{"compound": "MoLi₄O₅", "space_group": "P1̄, no. 2", "method": "AFQMC on cohesion (with the RPA's size correction)", "AFQMC atomization energy per atom [eV atom⁻¹]": 4.92, "fraction of the cohesive energy due to electron correlation [%]": 46}
{"compound": "TiGeO₂", "space_group": "P2/m, no. 10", "method": "r2SCAN+U", "volume per atom [Å^3/atom]": 14.5}